Computed values

When the reaction C4H10O3P* + H* → C4H10 + HO3P* at a full inhibitor layer of butylphosphonic acid (bound by BuPO3H2 + OH* → PC4H10O3* + H2O; 3.4 per nm²) on amorphous SiO2 with 4.1 OH/nm² (1.45 nm² supercell) is calculated with HSE06-D3(BJ)//r2SCAN+rVV10 (remark: r2SCAN+rVV10 missed its lab check on layers' densities and losses; one patch of a glass that a learned potential made; other bonds change too; the slab has a lower form), the E_rxn, adsorbed final state is 2.71 eV, the ΔE_rxn to the separated products is 3.21 eV and the product desorption energy is 0.50 eV.

We ran ωB97M-V/SMD//B3LYP-D4 on the cleavage by aqueous H3PO4 of the Hf–N bond in a Hf(OH)3-NHHf(OH)3 cluster modeling the oxidized surface of hafnium nitride (1 M etchant, 3 more waters treated explicitly, bond from the metal to the incoming group forms first) (remark: this method missed its lab check; rough, as its top isn't a saddle; the metal has fewer neighbors than in many solids, so may react far more easily than its film; the metal may hold too few waters; ωB97M-V's barriers on metals are below measured ones; forms with a further bridge, which can be much lower, were left out) and found that its effective activation Gibbs energy at 25 °C (maximum rise above the lowest preceding minimum, reactants included) is 67.6 kJ/mol and its log10(k_Eyring/s⁻¹) per bond at 25 °C with 1 mol/L etchant is 1.0.

When a surface O atom (bonded to 2 Hf; accepting an H bond from N; 0.7 Å below the adsorbate-free surface's top heavy atom) beside reacted Sn(NMe2)4 (turned into C8H25N4Sn (with H from the slab, on Hf and O)) on OH-terminated m-HfO2(-111) (terminal OH: 2.3 nm⁻², bridging OH: 2.3 nm⁻²) (adsorbed at an areal density of 0.76/nm²) is calculated with r2SCAN+rVV10 (remark: other products may be lower), the shortest O–Hf bond length is 2.00 Å, the max. O-Hf bond distance is 2.01 Å and the acceptor···H separation in the H bond accepted from N–H is 1.76 Å.

We ran HSE06 on r2SCAN geometries on the 30-degree Shockley partial in aluminum antimonide [F-43m] (Burgers vector 1/6⟨112⟩, line along ⟨110⟩, glide plane (111), core structure: glide set, with its core atoms paired along the line, dipole array with cores 21 Å apart) (remark: this method missed its lab check) and found that its E_HOMO − E_VBM(bulk) over both dislocation cores, with bulk Eg = 1.79 eV is 0.14 eV and its lowest unoccupied state above the bulk valence band maximum, over both dislocation cores, for a bulk band gap of 1.79 eV is 1.35 eV.

We ran RPBE + Boltzmann transport with electron-phonon scattering on rock-salt TiN [Fm-3m] (remark: the same calculation in r2SCAN missed its lab check) and found that its electron-phonon resistivity ρe-ph at T = 295 K is 18.0 micro-ohm cm and its electron mean free path at 295 K, ρλ/ρph is 3.40 nm.

We ran HISS + transition-state theory with r2SCAN prefactors on amorphous indium gallium zinc oxide (In:Ga:Zn = 2:1:1 in atomic ratio) with interstitial hydrogen (independent structural model 2 with 171 atoms) (remark: a learned potential made the glass; the activation energy is too high, to judge by measurements) and found that its effective activation energy of defect diffusion, charge state +1, 100 to 400 °C is 1.15 eV and its base-10 logarithm of the diffusivity prefactor D0 in cm²/s in the +1 charge state, 100–400 °C is -1.9.

We ran ωB97M-V//ωB97X-D3(BJ) on the gas-phase dissociation CHF=CF⁻ → C2HF⁻ + F (parent molecule: 1,2-difluorovinyl radical) (remark: not checked against measurements) and found that its dissociation energy D_0 is 4.72 eV.

When an As substitutional on N complexed with a N-site vacancy in 2H-aluminum nitride (ground-state configuration along the migration path) is calculated with r²SCAN (remark: a rival form or path lies close; not checked against measurements), the relaxation volume (charge state +1, electron reservoir at the VBM) is 16.2 Å^3 and the relaxation volume for q = +1, EF at the CBM is 22.9 Å^3.

When LN [R3c] (LiNbO3-type, (01-12)[0-111] shear, other stress components relaxed) is calculated with r²SCAN, the true shear stress τ at γ = 1.4% is 1.07 GPa, the true shear stress τ at γ = 3.5% is 2.79 GPa, the true shear stress τ at γ = 7% is 5.51 GPa, the true shear stress τ at γ = 10.5% is 8.04 GPa, the true shear stress τ at γ = 14% is 10.1 GPa and the true shear stress τ at γ = 15.8% is 10.5 GPa.

When a Co substitutional on C in 4H-silicon carbide (4H, C k site, -1 charge state, off-center Co, resembling a vacancy–interstitial pair, free-carrier scattering neglected, defect concentration 1×10²⁰ cm⁻³) is calculated with r2SCAN + T-matrix and Boltzmann transport (remark: this method missed its lab check on dopants that give free carriers; the defect's scattering is probably a little low), the average rate of phonon scattering by defects at 2 THz from bond-stiffness changes alone is 0.69 ns⁻¹, the average rate of phonon scattering by defects at 3 THz from bond-stiffness changes alone is 4.5 ns⁻¹, the average rate of phonon scattering by defects at 4 THz from bond-stiffness changes alone is 22 ns⁻¹, the average rate of phonon scattering by defects at 6 THz from bond-stiffness changes alone is 150 ns⁻¹, the average rate of phonon scattering by defects at 8 THz from bond-stiffness changes alone is 160 ns⁻¹ and the average rate of phonon scattering by defects at 12 THz from bond-stiffness changes alone is 160 ns⁻¹.

We ran r2SCAN+rVV10//rev-vdW-DF2 on the CH2CHC adsorbate on Ir(111) (remark: the same calculation in rev-vdW-DF2 missed its lab check) and found that its formation energy ΔEf with respect to gaseous CH4 and H2 is 2.48 eV.

We ran CCSD(T)//ωB97X-D3(BJ) on the gas-phase dissociative electron attachment e⁻ + Sb(vinyl)Cl2 → SbCl2⁻ + C2H3 (remark: not checked against measurements; a ground state's spin is unsure) and found that its 0 K thermochemical limit for the reaction is 0.94 eV.

When H3PO4 + SiF2(OH)(OSiF3) = SiF3(OP(O)(OH)2) + SiF2(OH)2 (aqueous, forward reaction) (undissociated solutes at 1 mol L⁻¹ in pure water, no explicit solvent molecules) is calculated with ωB97M-V/SMD//B3LYP-D4 (remark: checked against only a few measurements), the ΔG_rxn at 25 °C is 13.4 kJ/mol and the electronic reaction energy ΔE is 15.5 kJ/mol.

We ran optB88-vdW//rev-vdW-DF2 on the reaction CH3NH* → CH3* + NH* on Ru(10-11) (remark: not checked against measurements) and found that its ΔrE for separately adsorbed species is -0.83 eV.

When Os2Al3 intermetallic [I4/mmm] (stoichiometric composition) is calculated with PBEsol + transition-state theory with r2SCAN vibrations (remark: the same calculation in r2SCAN missed its lab check on diffusion in compounds; a lower path may exist; uses lower magnetic states in which it wasn't relaxed), the local Arrhenius slope −kB ∂ln D/∂(1/T) at 300 °C for net-transport, non-tracer D of Os within the basal plane is 4.22 eV, the common logarithm of the basal-plane net-transport diffusivity (not the tracer value) of osmium in cm²/s at 100 °C is -59.5, the common logarithm of the basal-plane net-transport diffusivity (not the tracer value) of osmium in cm²/s at 300 °C is -39.7 and the common logarithm of the basal-plane net-transport diffusivity (not the tracer value) of osmium in cm²/s at 400 °C is -34.2.

When the reaction O-H* + Hf(NMe2)4 → O-Hf(NMe2)3* + HNMe2 (Hf(NMe2)4 = tetrakis(dimethylamido)hafnium) at a full inhibitor layer of acetic acid (bound by AcOH + OH* → C2H3O2* + H2O; 3.9 per nm²), less one molecule per cell, on amorphous Ta2O5 with 4.7 OH per nm² (1.27 nm² cell) is calculated with r2SCAN+rVV10 (remark: not checked against measurements; one patch of a glass that a learned potential made; the separated products may be too high; the slab has a lower form), the E(separated products) − E(separated reactants) is -1.78 eV.

We ran r2SCAN on r2SCAN+rVV10 geometries on bulk antipolar orthorhombic (Pbca) ZrO2 (remark: not checked against measurements) and found that its E_rel (reference: bulk monoclinic P21/c) is 39.8 meV per cation.

When gaseous Mo(C6H6)2 (name: bis(benzene)molybdenum) is calculated with r2SCAN-D4//ωB97X-D3(BJ) (remark: not checked against measurements), the vertical ionization energy is 5.30 eV and the adiabatic ionization energy is 5.33 eV.

When Pt on Ga's site in InGaZnO4 [P2/m] (Ga and Zn ordered in rows, charge +2, spin 1/2, about C1 symmetry, nucleus: O with 1 Pt at 1.85 Å and 2 Zn at 2.10 to 2.13 Å, 1.85 Å from the atom with the most spin) is calculated with HSE06, the ¹⁷O isotropic hyperfine coupling constant is -16.6 MHz, the oxygen-17 anisotropic hyperfine constant b, defined by A∥ = a + 2b is -33.8 MHz, the CQ(¹⁷O) is -12.5 MHz, the ηQ is 0.73, the local spin population from Voronoi analysis is 0.179 electrons and the spin-up minus spin-down s occupation in the atom's PAW sphere is 0.003 electrons.

When one triplet O2 molecule in amorphous Si44N62H26 (a model of SiN:H at 20 at.% H concentration) (site of lowest insertion energy in one supercell, nearest atom of the unperturbed glass 2.13 Å from its center, tightest contact O–H 2.15 Å) is calculated with r2SCAN on r2SCAN+rVV10 geometries (remark: not checked against measurements; the glass is a bond-switching model; the search can miss sites where the gas takes an electron or reacts), the E(host + dissolved gas) − E(host) − E(free gas) is 0.42 eV.

When off-center B on Ti's site in TiSi2 [Fddd] (with a the shortest axis and c the longest) is calculated with RPBE (remark: not checked against measurements), the formation energy relative to the most stable B site in the extreme Ti-rich limit, where a native defect has zero formation energy is 4.34 eV, the formation energy relative to the most stable B site in the extreme Si-rich limit, where a native defect has zero formation energy is 0.98 eV and the formation energy relative to the most stable B site, at the midpoint of the chemical potential range is 2.66 eV.

When the dipolar dissociation (DD) channel e⁻ + BCl2(OSiH3) → Cl⁻ + [BCl(OSiH3)]⁺ + e⁻ (gas phase) is calculated with PBE0-D3(BJ)//ωB97X-D3(BJ) (remark: not checked against measurements), the 0 K thermochemical limit for the reaction is 8.03 eV.

When gas-phase ligand exchange between ZnCl2 and Al(CH3)3 to form Zn(CH3)Cl and Al(CH3)2Cl is calculated with ωB97M-V//ωB97X-D3(BJ) (remark: not checked against measurements), the H(products) − H(reactants) at 298 K is -49.8 kJ/mol, the ΔG of reaction at 100 °C and 1 bar is -54.5 kJ/mol, the ΔG of reaction at 200 °C and 1 bar is -56.1 kJ/mol, the ΔG of reaction at 300 °C and 1 bar is -57.8 kJ/mol and the ΔG of reaction at 400 °C and 1 bar is -59.4 kJ/mol.

When an O atom (bonded to 4 Ga; 3.00 Å from the defect) at an O vacancy holding two H (charge 0; as two H on metals; the missing O was bonded to 3 Ga; nearest metals Ga at 1.7 Å, Ga at 1.9 Å, Ga at 2.1 Å, Ga at 2.9 Å and Ga at 3.2 Å) in amorphous Ga2O3 is calculated with LAK on r2SCAN geometries (remark: such values missed their lab check; a learned potential made the glass; the sign means little, as η is near 1), the ¹⁷O C_Q is 2.17 MHz.